Nb2Ru3Cd (space group P4/mmm)
functional: r2SCAN
formation energy: -0.26 eV per atom

CdGa4As4S (space group R3m, No. 160)
functional: HSE06
highest vibration at Γ, without the longitudinal shift, in HSE06: 354 cm⁻¹
strength of the strongest infrared line in HSE06: 917 km/mol per formula unit
strength per volume of all the infrared lines in HSE06: 10.52 km/mol per Å³
share of the strongest infrared line in the strength of all, in HSE06: 37 %
frequency of the strongest infrared line in HSE06: 268 cm⁻¹

CaNd6Se8 (space group Fm-3m, No. 225)
functional: r2SCAN
density: 6.06 g/cm³
energy above competing phases: 2 meV/atom
states at Fermi level: 0.23 per eV per atom

Mg6GeO8 (space group Fm-3m, No. 225)
functional: HSE06
remark: without LO-TO splitting
highest zone-center phonon frequency: 645 cm⁻¹

ferrous pyrophosphate (space group P2_1/c, No. 14)
functional: r²SCAN+U
largest atomic moment: 3.44 μB
magnetisation: 0.00 T
lead of parallel spins over the best other order: -2 meV per magnetic atom

ThRu2Si2 (space group I4/mmm), (105) surface
functional: r2SCAN
surface energy: 1.88 J/m²

Bi10Te3 (space group R-3m)
functional: r2SCAN
net magnetic moment: 0.00 μB per atom

Y4Ti3O12 (space group P-1, No. 2)
functional: r2SCAN
density: 4.96 g/cm³
energy above competing phases: 47 meV/atom
cohesive energy: 7.05 eV/atom

UAl(021) surface (space group Cmcm, No. 63)
functional: r2SCAN
work function: 3.85 eV

Sc5GeTe4 (space group I4/m, No. 87)
functional: r²SCAN, intrinsic part, bands filled at 300 K
spin Hall conductivity in r2SCAN with the spin along its own flow: 28 ħ/e S/cm
spin Hall conductivity in r2SCAN: -33 ħ/e S/cm

manganese aluminate spinel (space group Fd-3m, No. 227), temperature: 100
functional: r²SCAN+U
share of the heat-carrying phonons' scattering that is by four-phonon collisions at 100 K by the Boltzmann equation in r2SCAN+U: 0.40 %
free path beyond which half of the heat is carried at 100 K by the Boltzmann equation in r2SCAN+U: 1077.1 nm

Rb3Se5 (space group P1)
functional: r2SCAN
bulk modulus: 9 GPa